compound	space group	system	functional	remark	result	experimental value
GaPbPt4Y2	P-31m, #162	-	SevenNet-l3i5 (machine-learned potential)	-	bulk modulus B 113 GPa	-
Ge2U	Cmmm, #65	+4.5% (100) biaxial strain	PET-OMat-S (machine-learned potential)	-	volume 21.4 Å³ per atom	-
CoPt4Zn	P4/mmm, #123	-	HSE06	-	magnetization M 0.43 μ_B/atom	-
fcc Xe	Fm-3m	-	HSE06+D3	-	calculated smallest direct gap 7.383 eV; directionally averaged hole effective mass (harmonic mean) 1.997 m_e	band gap = 9.28 eV (solid, exciton absorption spectrum)
BaBi4O12Sr	C2/m, #12	+1.6% (001) biaxial strain	HSE06	-	calculated bandgap energy 2.69 eV	-
AgCr3O8	C2/m, #12	-	HSE06	-	calculated bandgap energy 1.73 eV	-
Al10TiW	P312, #149	+1.5% (0001) biaxial strain	PBEsol	-	volume 15.9 Å³ per atom	-
AlCuHg2Se4	I-42m, #121	-	PBEsol	-	volume 24.9 Å³ per atom	-
PbCd3S4	Pm	-	HSE06	-	lattice parameter along the a axis 7.088 Å; unit cell dimension b 4.203 Å; unit-cell parameter c 7.437 Å; theoretical density 5.053 g/cm³; average distance from each atom to its closest neighbor 2.574 Å; lattice angle β of the conventional cell 93.84 deg	-
BaNi2Sb2	I4/mmm	-	HSE06	-	electronic density of states near the Fermi level (within about 0.2 eV) 0.370 states/eV per atom	-
Kr	Fm-3m, #225	-	HSE06+D3	-	lattice parameter along the a axis 6.022 Å; theoretical density 2.549 g/cm³; average distance from each atom to its closest neighbor 4.258 Å; distance from krypton to the closest atom in its first coordination shell 4.258 Å; distance from krypton to the furthest atom in its first coordination sphere 4.258 Å	a = 5.81 Å (fcc, solidified gas); Kr (fcc, Fm-3m): density = 3 g/cm³ (85 K, X-ray)
Pb2SnSSe2	P-3m1	-	PET-MAD-S 1.6 (machine-learned potential)	-	Hill-averaged shear modulus GH 24.97 GPa; VRH Young's modulus 64.38 GPa; elastic stiffness constant C11 83.00 GPa; elastic stiffness constant C12 29.05 GPa; elastic stiffness constant C13 40.98 GPa; elastic stiffness constant C33 70.20 GPa	-
MgPt2	Pnma, #62	-	LDA	doubtful: it includes the strain energy of another functional's geometry	ΔEf -0.66 eV per atom	-
AlCNi2Ru	P4/mmm, #123	-	HSE06	-	ΔEf -0.27 eV per atom	-
Ca2TaIr4Si3	P-4m2	-	optB86b-vdW	-	electronic density of states near the Fermi level (within about 0.2 eV) 0.587 states/eV per atom	-
AlLiO6Ti2	Pmm2, #25	-	SevenNet-l3i5 (machine-learned potential)	doubtful: it relaxed to a cell whose proportions differ from the given one's by over 8%; without LO-TO splitting	maximum zone-center phonon frequency (no LO-TO splitting) 926 1/cm	-
Cr4GaMg	P4/nmm, #129	-	PBEsol	not the ground state; doubtful	magnetization M 0.01 μ_B/atom	-
Co2ReSi	Fm-3m, #225	using the MnCo2Si cell parameters	WC	-	electronic density of states near the Fermi level (within about 0.2 eV) 1.627 states/eV per atom; mean Fermi velocity ⟨vF⟩ 1.950 10⁵ m/s; spin polarization near EF -33.17 %; highest spin moment of any atom 0.505 Bohr magnetons	-
Au6BiIn5	R32, #155	under uniaxial strain of +4.5% in the [1-100] direction	LDA	-	electronic density of states near the Fermi level (within about 0.4 eV) 0.377 states/eV per atom	-
La2NiO6V	R-3, #148	-	MS-B86bl	not the ground state	highest spin moment of any atom 1.603 Bohr magnetons	-
AlMo2Ti3	P4/mmm, #123	at 12 GPa	r2SCAN+SOC	-	volume 14.9 Å³ per atom	-
Ta2CrFe	Fm-3m	-	r2SCAN	-	lattice parameter along the a axis 6.109 Å; theoretical density 13.68 g/cm³; average distance from each atom to its closest neighbor 2.645 Å	-
Sc4AgNi2Zn	R-3m	-	r2SCAN+rVV10	-	volume 17.2 Å³ per atom	-
HfSn4S8Se2	C2/m	-	HSE06+D3(BJ)	-	calculated smallest direct gap 1.832 eV	-
RhCo3Ni2	Amm2	-	PBEsol	-	electronic density of states near the Fermi level (within about 0.2 eV) 0.999 states/eV per atom; spin polarization near EF -47.38 %; Hill-averaged shear modulus GH 110.6 GPa; VRH Young's modulus 287.6 GPa; highest spin moment of any atom 1.802 Bohr magnetons; ν_VRH 0.300	-
Ba3MgO9Ta2	P-3m1, #164	at 6 GPa	HSE06	-	lattice parameter along the a axis 5.700 Å; unit-cell parameter c 7.006 Å; theoretical density 7.938 g/cm³; average distance from each atom to its closest neighbor 2.140 Å; distance from barium to the closest atom in its first coordination shell 2.839 Å; distance from barium to the furthest atom in its first coordination sphere 2.880 Å	Ba3MgO9Ta2 (perovskite, P-3m1) at ambient pressure: density = 7.637 g/cm³ (theoretical density from lattice constants); Ba3MgO9Ta2 (trigonal, P-3m1) at ambient pressure: a = 5.782, c = 7.067 Å
Br6C6	P2_1/c, #14	using the C6I6 cell parameters	HSE06+D3	-	average electron effective mass 0.67 m_e	-
PdTa	P4/nmm, #129	-	vdW-DF3-opt1	-	ΔEf -0.37 eV per atom	-
AlCuO5Sc2	P3m1, #156	-	r2SCAN+rVV10	-	ΔEf -2.84 eV per atom	-
Ru5Al2	R-3m	-	LDA	-	magnetization M 0.17 μ_B/atom	-
MgPbSnTe3	C2, #5	-	PBEsol	-	volume 30.3 Å³ per atom	-
Br3Np	P6_3/m, #176	+1.6% (0001) biaxial strain	PBEsol	-	highest spin moment of any atom 3.772 Bohr magnetons; ΔE vs. the undeformed cell 1.485 meV/atom; average of the two in-plane principal stresses (tension taken as positive) 0.507 GPa	-